Simulation summary

Task: estimate the r2SCAN+rVV10 result for R-3m CdCl2(0001) on R-3m MgAl2Se4(0001).
Answer: work of separation per unit area 0.216 J/m2, smallest cross-interface atomic separation 3.81 Å and dipole-induced potential shift at the interface -0.0472 eV

Task: estimate the r2SCAN+rVV10 result for C2/c Ta2O5(100) on C2/c Nb2O5(100).
Answer: work of separation per unit area 2.45 J/m2, smallest cross-interface atomic separation 2.10 Å and dipole-induced potential shift at the interface 0.130 eV